In3AlPAs3 (Pmm2) (at 4 GPa) was studied in DFT (PBEsol), where its frequency of the lowest Γ-point optical mode (negative values denote imaginary frequencies) equals 36.54 1/cm. trigonal CsLiSnF$_6$ (P312, no. 149) was studied in DFT (PBEsol), where its electron effective mass m* equals 0.76 mₑ. rhombohedral ordered Sn$_{0.25}$Si$_{0.75}$ (R3m, no. 160) (-0.8% equibiaxial strain in (0001)) was studied in DFT (PBEsol), where its strain energy per atom equals 1.692 meV atom⁻¹ and its average of the two in-plane principal stresses (tension taken as positive) equals -1.345 GPa. tetragonal Cu$_2$InBSe$_4$ (I-4, no. 82) was studied in SevenNet-l3i5+D3(BJ) (machine-learned potential), where its Voigt–Reuss–Hill shear modulus equals 21.12 GPa, its Hill Young's modulus E$_H$ equals 57.60 GPa, its C11 equals 89.95 GPa, its C12 equals 62.03 GPa, its C13 equals 60.26 GPa and its C33 equals 89.58 GPa. CuAl2-type iron digermanide (pressurized to 3 GPa) was studied in MACE-MPA-0 (machine-learned potential), where its frequency of the lowest Γ-point optical mode (negative values denote imaginary frequencies) equals 122.1 1/cm. AlSb (F-43m) (+2.25% shear strain between [110] and [001]) was studied in GW (G0W0 from r2SCAN), where its calculated E$_{gap}$ equals 1.80 eV. When unstrained AlSb (F-43m) is measured, the band gap is 1.6 eV (300 K). Within N12, triclinic Ti$_8$Al$_2$BiSb (P-1, no. 2) is found to have a calculated E$_{gap}$ of 0.00 eV. Within PET-OMAD-S (machine-learned potential), orthorhombic AgCu$_3$ (Pmmm, no. 47) (remark: without LO-TO splitting) is found to have a maximum zone-center phonon frequency (no LO-TO splitting) of 236 1/cm. Within PET-MAD-S 1.6 (machine-learned potential), Zn2GaPN4 (I-4) (+3% biaxial strain in the (001) plane, other dimensions held) is found to have a strain energy per atom of 23.11 meV atom⁻¹ and an average of the two in-plane principal stresses (tension taken as positive) of 10.93 GPa. orthorhombic HfTi$_2$C$_2$ (Immm, no. 71) was studied in HSE06 hybrid DFT, where its density of states within about 0.4 eV of the Fermi energy equals 0.385 states/eV per atom and its highest Γ-point phonon frequency of the simulation cell equals 668.6 1/cm. Within DFT (PBEsol), tetragonal PbZn$_4$SSe$_4$ (I-4m2, no. 119) is found to have an electron effective mass m* of 0.46 mₑ. Within DFT (PBEsol), In2Al2Sb3As (P-4m2) is found to have a hole effective mass (harmonic mean over directions) of 0.070 mₑ, a Voigt–Reuss–Hill shear modulus of 26.14 GPa, a Hill Young's modulus E$_H$ of 67.05 GPa, a C11 of 91.78 GPa and a C12 of 23.39 GPa. MgLaPd2 (R-3m) was studied in r2SCAN+SOC, where its density of states within about 0.2 eV of the Fermi energy equals 0.422 states/eV per atom and its ⟨v$_F$⟩ equals 5.433 10⁵ m/s. LaSi2 (P63mc) was studied in RPA@r2SCAN, where its heat of formation equals -0.43 eV/atom. As measured, LaSi2 (I41/amd) has a formation enthalpy of -44.4 kcal/mol (298 K). rhombohedral Ba$_2$IrCu (R3m, no. 160) was studied in rSCAN (remark: doubtful: it includes the strain energy of another functional's geometry), where its heat of formation equals -0.15 eV/atom. cubic MgS (magnesium sulfide) (F-43m, no. 216) was studied in r2SCAN meta-GGA, where its theoretical density equals 2.063 g/cm³, its average nearest-neighbor distance equals 2.452 Å, its lattice constant a equals 5.662 Å and its average distance from the S site to its 4 nearest neighbors equals 2.452 Å. When MgS (F-43m) is measured, a = 5.62 Å (zincblende). When MgS (NaCl type, Fm-3m) is measured, the density is 2.66 g/cm³. orthorhombic SrPbHf$_2$S$_4$O$_2$ (Imm2, no. 44) was studied in r2SCAN meta-GGA (remark: doubtful: the cell and its end members may not have kept one structure), where its ΔH$_{mix}$ relative to SrPbHf$_2$O$_6$ (Imm2) and SrPbHf$_2$S$_6$ (Imm2) equals 4.045 meV atom⁻¹. orthorhombic Y$_2$PdZnAl$_4$ (Amm2, no. 38) was studied in PET-OMat-S (machine-learned potential), where its Voigt–Reuss–Hill shear modulus equals 47.47 GPa, its Hill Young's modulus E$_H$ equals 119.9 GPa, its ν (Hill average) equals 0.263, its polycrystalline P-wave velocity equals 5.447 km/s, its polycrystalline transverse sound velocity equals 3.089 km/s and its Θ$_D$ (elastic) equals 382.6 K. tetragonal ordered Mg$_{0.6}$Zn$_{0.4}$Se (I-4m2, no. 119) was studied in M05, where its calculated min. direct gap equals 4.151 eV. hexagonal LuCuCd (P6$_3$/mmc, no. 194) was studied in optB88-vdW, where its atomic volume equals 20.0 Å3/atom. Within SOGGA, cuprite (cuprous oxide) is found to have a frequency of the lowest Γ-point optical mode (negative values denote imaginary frequencies) of 67.02 1/cm. Within MVS, tetragonal MgAg$_2$GeS$_4$ (P-42m, no. 111) is found to have a hole effective mass (harmonic mean over directions) of 1.480 mₑ. Within DFT (PBEsol), tetragonal TaRhAu$_2$ (P4/mmm, no. 123) is found to have a directionally averaged resistivity–mean free path product of 9.245 10⁻¹⁶ Ω m², a basal-plane ρλ of 9.864 10⁻¹⁶ Ω m², an out-of-plane (c-axis) ρλ product of 8.216 10⁻¹⁶ Ω m², a ν (Hill average) of 0.393, a polycrystalline P-wave velocity of 4.142 km/s and a polycrystalline transverse sound velocity of 1.740 km/s. tetragonal Ni$_5$Li (P4/mmm, no. 123) was studied in PBEsol+SOC, where its density of states within about 0.2 eV of the Fermi energy equals 1.377 states/eV per atom, its largest single-site spin moment (m$_{max}$) equals 0.632 μ_B and its highest atom-resolved orbital moment m$_L$ in absolute value equals 0.049 μ_B. SrSnWO6 (P312) was studied in vdW-DF2, where its C33 equals 86.15 GPa, its C44 equals 36.58 GPa, its ν (Hill average) equals 0.299, its polycrystalline P-wave velocity equals 4.886 km/s, its polycrystalline transverse sound velocity equals 2.614 km/s and its Θ$_D$ (elastic) equals 348.8 K. Within r2SCAN+SOC, cubic MgRhCuGa (F-43m, no. 216) is found to have an atomic volume of 13.9 Å3/atom. Within DFT (PBEsol), orthorhombic Ti$_3$Mn$_3$IrRh$_2$Sn$_3$ (Imm2, no. 44) is found to have a bulk modulus B$_0$ of 209 GPa. Within HSEsol, trigonal SrBePH (P3m1, no. 156) (remark: without LO-TO splitting) is found to have a maximum zone-center phonon frequency (no LO-TO splitting) of 1463 1/cm. Within DFT (PBEsol), monoclinic BaSrSc$_2$Te$_6$ (Cm, no. 8) (remark: doubtful) is found to have an electron effective mass m* of 0.92 mₑ. Within DFT-LDA, cubic ordered Mg$_{0.75}$Zn$_{0.25}$O (P-43m, no. 215) is found to have a ΔH$_{mix}$ relative to ZnO (F-43m) and MgO (F-43m) of -8.832 meV atom⁻¹. tetragonal HfZrMoCu (P4mm, no. 99) was studied in DFT (PBEsol), where its Θ$_D$ (elastic) equals 284.0 K. orthorhombic Pb$_3$SeTe$_2$ (Immm, no. 71) (+1% equibiaxial strain in (001)) was studied in DFT-LDA, where its atomic volume equals 31.6 Å3/atom.